Calculated properties

crystal  symmetry  theory  result
LaYPdZn  Amm2  BEEF-vdW  density of states within about 0.2 eV of the Fermi energy 1.104 states/eV per atom; mean Fermi speed 2.473 10⁵ m/s
FrBiBr6  R-3, No. 148  HSE06  volume 40.7 Å^3/atom
ZrP2O6F2  P-3m1, No. 164  HSE06+D3(BJ)  volume 13.7 Å^3/atom
NaNbS2  P-6m2, No. 187  r2SCAN  direction-averaged lattice contribution to the thermal conductivity at 300 K 14.71 W m⁻¹ K⁻¹; κL (⊥ c, 300 K) 19.38 W m⁻¹ K⁻¹; phonon thermal conductivity along the c-axis at 300 K 5.351 W m⁻¹ K⁻¹; mean phonon thermal conductivity κph at 300 K, excluding phonon-isotope scattering 14.77 W m⁻¹ K⁻¹
AlP3  R-3m  HSE06  theoretical energy gap 0.00 eV
tin ditelluride  P21/c, No. 14  HSE06+D3(BJ)  theoretical minimum direct energy gap 1.199 eV
IrPt2Cu  Pmmm, No. 47  LDA  softest optical mode frequency at q = 0 (negative if unstable) 98.16 cm-1
W2GaC  P63/mmc, No. 194  PBEsol  softest optical mode frequency at q = 0 (negative if unstable) 59.71 cm-1